Nb5Si4 (P41212, tetragonal), face: (1 1 0), rich: Si / DFT-r2SCAN / γ_(110) (most stable termination, Si-rich limit): 1.74 J/m^2